Calculated properties

| Compound | Symmetry | Case | Method | Remark | Result |
|---|---|---|---|---|---|
| Nb₂Fe(1 0 2) slab | I4/mmm | - | DFT (PBEsol) | - | γ_surf 2.51 J m-2 |
| K₂Nb₃VO₁₁ | P1 | - | DFT (r2SCAN) | - | volume per atom 12.2 Å3/atom |
| Y₃B | Cmcm | - | DFT (r2SCAN) | - | mass density 4.47 g/cm3; energy relative to the most stable decomposition products 20 meV/atom; cohesive energy (E_coh) 4.85 eV/atom; total DOS at the Fermi energy 0.64 per eV per atom |
| Ca₅Nb₃O₁₂(1 0 0) slab | P2₁/c | - | DFT (r2SCAN) | - | γ_surf 1.20 J m-2 |
| MnFe3In4O12 | P21/m | - | r2SCAN+U+rVV10 | - | enthalpy of formation -1.86 eV/atom |
| YSnRuO₆ | P3̄1c | double counting: following, bands: pbesol, kelvin: 600 | PBEsol+DMFT at 600 K | - | percentage of magnetic-ion-derived states at the poorer edge of the DMFT gap Eg, reported as 0 if Eg is zero or set by a wide band 50 % |
| CoSe2 | Pbca | (100) surface | DFT (r2SCAN) | - | γ_surf 0.51 J m-2 |
| La₂CuSiN₄ | P1̄ | - | DFT (r2SCAN) | the magnetic order is undecided | magnetic moment per atom 0.01 Bohr magnetons per atom |
| RbAu(1 0 0) slab | Fm3̄m | - | DFT (r2SCAN) | - | ionization potential 5.09 eV |
| AgAuNb4Br4F24 | P-1 | - | rev-vdW-DF2 | - | enthalpy of formation -2.45 eV/atom |
| AgMn₂AlTe₄ | I4̄2m | - | the RPA on the spins' coupling (on r2SCAN+U's orbitals) | - | RPA energy gain of ferromagnetic over antiparallel alignment -32 meV per magnetic atom; single-anion-mediated magnetic coupling from the RPA -7.9 meV |
| HfTi₄Cu₈Al₃ | Pm3̄m | - | DFT (PBEsol) | - | mass density 7.22 g/cm3; energy relative to the most stable decomposition products 66 meV/atom; total DOS at the Fermi energy 0.63 per eV per atom |